Task: estimate the MACE-MPA-0+D3(BJ) (machine-learned potential) result for a Hg_Zn center in tin zinc telluride SnZnTe2 (R3m, No. 160) (1 in 7).
Answer: substitution energy 0.66 eV

Q: What does SevenNet-l3i5 (machine-learned potential) give for Ga substituting for Si (14-fold site) in TiTaSi4 (F222) (1 in 24)?
A: The substitution energy is 0.40 eV.

Task: estimate the PBEsol+D3(BJ) result for Si substituting for Al in CdAl2S4 (I41/amd) (1 in 8) (remark: doubtful: it includes the strain energy of another functional's geometry).
Answer: substitution energy 2.32 eV

Task: estimate the MACE-MPA-0 (machine-learned potential) result for a Zn_Al center in intermetallic TiNbRu4Al2 (R-3m, No. 166) (1 in 8).
Answer: substitution energy 1.71 eV

Q: What does DFT-LDA give for a Li_Na center in NaMgBO3 (C2/c, No. 15) (1 in 6) (remark: doubtful: it includes the strain energy of another functional's geometry)?
A: The substitution energy is -0.05 eV.

Task: estimate the PET-OMAD-S (machine-learned potential) result for a W_Na center in intermetallic NaAg2 (Fd-3m, No. 227) (1 in 8).
Answer: substitution energy 5.62 eV

Task: estimate the DFT (r2SCAN) result for a Ti_W center (site 1 of 7) in tantalum tungsten nitride TaW7N8 (Pm, No. 6) (1 in 14).
Answer: substitution energy -4.43 eV

Task: estimate the DFT (PBEsol) result for a Sn_Ga center in ordered Ga0.125Al0.875 (Cmmm, No. 65) (1 in 4).
Answer: substitution energy 0.53 eV

Q: What does LAK give for an O_C center (next to 6 Ta) in hafnium tantalum aluminum carbide HfTaAlC (P-3m1, No. 164) (1 in 8) (remark: doubtful: it includes the strain energy of another functional's geometry)?
A: The substitution energy is -0.51 eV.

Task: estimate the PET-OMat-S (machine-learned potential) result for a Hf_Y center in YCuAsP (P4/nmm, No. 129) (1 in 8).
Answer: substitution energy 1.07 eV

Q: What does DFT (PBE) give for an Ag_Ti center in ordered Hf0.5Ti0.5Si (Pmc21, No. 26) (1 in 8)?
A: The substitution energy is 3.06 eV.

Task: estimate the DFT (PBEsol) result for an In_Zn center in cadmium zinc telluride Cd2ZnTe3 (P3m1, No. 156) (1 in 4).
Answer: substitution energy 0.75 eV